[r2SCAN meta-GGA] rhombohedral CaCsN3O6 (space group R3): electron mass (in the ab plane) = 6.2 m_e, electron mass (along c) = 7.4 m_e